Simulation summary

compound & space group & case & functional & remark & ionization energy [eV] & lab value \\
\hline
BiSbBr$_{6}$ & C2 & two-dimensional (2D) nanosheet, 2 layers thick & revPBE+D3(BJ) & - & 6.59 & - \\
boron nitride & P$\bar{6}$m2 & two-dimensional (2D) nanosheet, 2 layers thick & SCAN & doubtful & 6.11 & - \\
BiSbI6 & R3 & sheet, 3 layers & revPBE+D3 & - & 5.78 & - \\
scheelite-type lead tungstate & I4$_{1}$/a & (001) surface plane, t$_{film}$ = 11.6 Å & PBE & - & 7.29 & - \\
ZrSSe & P3m1 & two-dimensional (2D) nanosheet, 2 layers thick & optB88-vdW & doubtful & 5.78 & - \\
bismuth bromide & P$\bar{3}$1m & two-dimensional (2D) nanosheet, 2 layers thick & rSCAN & - & 7.46 & - \\
boron antimonide & - & (110) surface slab, approximately 8 Å thick, with P on the outermost Sb sites & PBEsol & - & 4.91 & - \\
Li$_{2}$MgZrO$_{4}$ & I$\bar{4}$m2 & (100) surface plane, t$_{film}$ = 8.4 Å & PBEsol & - & 5.36 & - \\
zinc selenide & - & (110) surface plane, t$_{film}$ = 6.0 Å & PBE & - & 5.66 & ionisation energy = 6.82 eV ((110) face, photothreshold) \\
AlCu2InO4 & P-3m1 & (11-20) surface, 7.8 Å film & PBE & - & 4.55 & - \\
CsTlP$_{2}$S$_{6}$ & Imm2 & (100) surface plane, t$_{film}$ = 7.1 Å & PBE & - & 5.45 & - \\
In$_{3}$Al$_{2}$P$_{4}$Sb & Cm & (010) surface plane, t$_{film}$ = 4.1 Å & SCAN & - & 5.71 & - \\